First-principles data

WC predicts that V2IrRh5 [Amm2] has a density of states within about 0.4 eV of the Fermi level of 0.707 states/eV per atom.